Computed values

Formula; Space group; Case; Method; Remark; Lowest Γ-point phonon frequency excluding acoustic modes (imaginary reported as negative) [cm^-1]
Pd2PtMn3; P4/mmm; -; PET-OMat-S (machine-learned potential); not the ground state; 74.07
Ag4SnSb; P4mm; -; HSE06; -; 45.31
Pt5Co; C2/m; -; EAM (force field); -; 74.31
Sn3Cu2AgS8; R-3m; -; GGA-PBEsol; -; 42.76
Ti4PAsSb2; P2/m; -; PET-OMAD-S (machine-learned potential); -; 62.12
Bi3Ba2Au8As; Pm; -; MACE-MPA-0 (machine-learned potential); doubtful: it relaxed to a cell whose proportions differ from the given one's by over 8%; 15.07
Cs2PdF3Br; Amm2; -; SevenNet-0+D3(BJ) (machine-learned potential); -; 42.42
CuIrS4; Cmmm; -; SevenNet-l3i5 (machine-learned potential); -; -73.84
CBr4N2S3; Pna2_1; at 3 GPa; PET-OMAD-S+D3(BJ) (machine-learned potential); -; 42.52
GaRuV; P6_3/mmc; -; GGA-PBEsol; -; -104.5
SrTe3; P-42_1m; -; vdW-DF3-opt2; -; 25.22
SnCuNa2Cl6; R3; -; GGA-PBEsol; -; 74.05
CoPtZrHf; F-43m; -; MACE-MPA-0 (machine-learned potential); -; -51.56
Ca3SbBrCl2; P4/mmm; -; BEEF-vdW; -; 43.96
InAg7; Fm-3m; -; SevenNet-0 (machine-learned potential); -; 56.93
Y3PdAg2; P4/mmm; -; PET-OMat-S (machine-learned potential); -; 55.96
GaNiPd2; P4/mmm; -; GGA-PBEsol; -; 108.3
Ta3Nb4; I4/mmm; -; MACE-MPA-0 (machine-learned potential); -; 33.88
RhPt3; Pm-3m; -1.2% biaxial strain in the (001) plane; GGA-PBEsol; -; 129.8
MgO10; P4/mmm; -; vdW-DF-C09; -; -264.9
Ni7Ge; P-6m2; -; SevenNet-l3i5 (machine-learned potential); -; 92.98
CuY3S6; P-1; -; GGA-PBEsol; -; 20.45
Ga3CdCa; I-4m2; -; HSE06; -; 61.08
CdScPdNi; F-43m; -; GGA-PBEsol; -; 115.5
RhFeReGe; F-43m; -; HISS; doubtful; 139.2
HfSc2SrO6; R-3; -; GGA-PBEsol; -; 84.31
In5Ag; P4/mmm; -; PET-OMAD-S (machine-learned potential); -; 17.31
Lu6P2SbAs3; Cm; -; PET-OMat-S (machine-learned potential); -; 68.43
IrMnMoGe; F-43m; -; SevenNet-l3i5 (machine-learned potential); -; 92.84
hcp Ni; -; -3% biaxial strain in the (10-10) plane; r²SCAN; -; 114.3
Hg9ZnMg2S6Te6; Cm; -; PET-OMAD-S (machine-learned potential); -; 14.98
Y3LuC3; Cc; -; SevenNet-l3i5 (machine-learned potential); -; 83.82